First-principles data

Compound  Symmetry  System  Theory  Remark  HSE06 hybrid-functional 3D percolation barrier for oxygen vacancy hopping [eV]
cubic ordered BaHf0.5Ti0.5O3  Fm-3m, No. 225  ion: O, by: vacancy, directions: 3  a search for hops corrected in HSE06 (with a learned potential, which alone relaxed some or all structures)  here with no correction for the supercell's size  0.76
Ba3Lu4O9  R32  -  a search for hops corrected in HSE06 (with a learned potential, which alone relaxed some or all structures)  here with no correction for the supercell's size  0.59